| formula | space group | system | method | minimum As–Zn interatomic distance in charge state 0 [angstrom] | off-center displacement of As (charge state 0) [angstrom] |
|---|---|---|---|---|---|
| Zn4SeS3 | P-43m | As on Se's site, an ordered alloy | r2SCAN | 2.38 | 0.05 |